Computed values

r2SCAN run on hexagonal Al5O8 (space group P6_3mc) finished: shear modulus = 94 GPa, E = 244 GPa
PBEsol run on orthorhombic ordered Ta1.5Nb0.5Si (space group Cmmm) finished: shear modulus = 116 GPa, E = 297 GPa
r2SCAN run on monoclinic Ba4V2O8Te (space group C2/m) finished: energy above the lowest-energy combination of other phases = 70 meV/atom
r2SCAN run on hexagonal FeB2 (space group P6_3/mmc) finished: compression modulus = 263 GPa
r2SCAN run on rhombohedral CaAl2O4 (space group R-3m) finished: ρ = 3.34 g/cm^3, energy above the lowest-energy combination of other phases = 198 meV/atom, cohesive energy = 6.08 eV/atom; vs measured: CaAl2O4 (monoclinic, P21/c): density = 2.98 g/cm³ (298 K)
r2SCAN run on Cs16W7O29 (space group P1) finished: compression modulus = 18 GPa
r2SCAN run on tetragonal NaSc2Nb4Co (space group P4/nmm) finished: mean atomic volume = 20 Å³/atom
r2SCAN run on tetragonal CsV7O16 (space group P-4) (remark: the magnetic order is undecided) finished: largest site-resolved magnetic moment = 0.80 Bohr magnetons, magnetisation μ_0M = 0.10 T, absolute DOS spin polarization at E_F = 57 %, energy by which FM order is favored over the best competing order = 0.0 meV per magnetic atom
r2SCAN run on rhombohedral Hf6Rh7As3Te4 (space group R3) finished: calculated energy band gap = 0.7 eV
r2SCAN run on rhombohedral Na8Si7O18 (space group R-3m) finished: formation energy = -2.7 eV/atom
band alignment (HSE06, as a correction to r2SCAN+rVV10) run on trigonal LiBaTeI(0001) slab (space group P-3m1), against: InP finished: electron injection barrier from InP at the most stable face (HSE06) = 0.86 eV, HSE06 hole injection barrier from InP at the lowest-energy surface = 1.09 eV, HSE06 min(CBO, VBO) vs. InP = 0.86 eV
r2SCAN run on cubic Ba6Mg19In4 (space group F-43m) finished: mean atomic volume = 30 Å³/atom
LDA run on Ni2Sn5 (space group I4/mmm) finished: calculated energy band gap = 0.0 eV
r2SCAN+rVV10 run on PbNd4Te3 (space group I4/mmm) finished: formation energy = -1.5 eV/atom
HSE06 run on orthorhombic Li2SrO2 (space group Pnma) finished: calculated smallest direct band-gap energy E_g,dir = 5.75 eV
HSE06 run on BeMoO4 (space group I-4) finished: calculated energy band gap = 5.5 eV
r2SCAN run on rhombohedral TiTa2N2(01-15) slab (space group R-3m) finished: work function φ = 3.5 eV
r2SCAN run on hcp Al (space group P6_3/mmc) finished: shear modulus = 29 GPa, E = 80 GPa; vs measured: Al (Fm-3m): shear modulus = 25 GPa (approximate); Al (fcc, Fm-3m): Young's modulus = 70 GPa
PBEsol, on the structure from r2SCAN run on orthorhombic GdSn22SbO48 (space group Cmm2) finished: ε_inf = 4.67
PBEsol run on orthorhombic LiNbSiO5 (space group Cmme) finished: calculated energy band gap = 3.2 eV
the study of doping limits (r2SCAN, against HSE06's band edges) run on orthorhombic BaSrSiO4 (space group Pnma) finished: n-type doping limit below the CBM = -0.40 eV
r2SCAN, against HSE06's band edges run on rhombohedral Cu7GaAl6O14 (space group R-3), nitrogen dopant on an oxygen site finished: acceptor level above the VBM = 0.69 eV, deepest defect level measured from the nearest band edge = 0.69 eV, defect emission peak energy = 2.49 eV, classical barrier for nonradiative carrier capture = 9.17 eV
r2SCAN run on BiAlS2 (space group P2/c), (11-1) surface finished: work function φ = 4.5 eV
r2SCAN+rVV10 run on hexagonal CaCuBi (space group P6_3/mmc) finished: mean atomic volume = 24 Å³/atom